crystal  space group  case  method  electron effective mass [electron masses]
Mg2ZnO3  P-3m1  -  r2SCAN  0.34
GeSi2N4  P21/m  +0.8% uniaxial strain along [001]  PBE  0.43